a-Al₂O₃ covered by crystalline W₃AlC₄, with 2 interfacial O atoms per nm² / r2SCAN (remark: a learned potential made the glass) / metal work function after separation from the dielectric: 4.891 eV / rigid work of separation: 1.969 J/m²